Computed values

We ran HSE on a vacancy on the Al sublattice in θ-aluminium oxide (charge -1, spin 1, on the Al site with 4 O at a mean 1.77 Å, about C2h symmetry, nucleus: Al with 4 O at 1.73 to 1.80 Å, 3.2 Å from the atom with the most spin, mean of 2 alike) (remark: the sign means little, as η is near 1) and found that its e²qQ/h of ²⁷Al is -5.26 MHz and its η_EFG is 0.95.